barium iron tantalate (Ba2FeTaO6) (space group P4/mmm), -1.6% biaxial strain in the (001) plane
functional: DFT (PBEsol)
remark: not the ground state
atomic volume: 12.9 Å³ per atom

Rh7Sn3 (space group C2/m), +3% uniaxial strain along [010], other dimensions held
functional: r2SCAN meta-GGA
mean NN distance: 2.711 angstrom
shortest Sn–neighbor distance in the first coordination shell: 2.636 angstrom
largest Sn–ligand distance in the first coordination shell: 3.277 angstrom

Hf4In3W (space group P4/mmm)
functional: r2SCAN meta-GGA
density of electronic states g(E) within roughly 0.2 eV on either side of the Fermi level: 0.653 states/eV per atom

BiHfMg2O6 (space group R3)
functional: TASK
density of electronic states g(E) within roughly 0.2 eV on either side of the Fermi level: 0.483 states/eV per atom